Simulation summary

With HSE, we obtain for titanium-site technetium in antiferrodistortive SrTiO3 (net charge +1, spin quantum number 1, approx. C1 local symmetry) (remark: some of the distortion may be the host's own) a net spin on all the O atoms of 0.48 electrons, a net spin on all the Sr atoms of 0.01 electrons, a net spin on all the Tc atoms of 1.45 electrons and a net spin on all the Ti atoms of 0.06 electrons.